Calculated properties

Crystal, Functional, Remark, "Segregation energy (from the like site 4.3 Å deep, negative if this site is favored) [eV]"
one Ir atom filling a single Ni vacancy 1.4 Å beneath the Al-terminated (100) facet of NiAl, RPBE on rescaled rev-vdW-DF2 geometries, the same calculation in rev-vdW-DF2 missed its lab check on pure metals, -0.14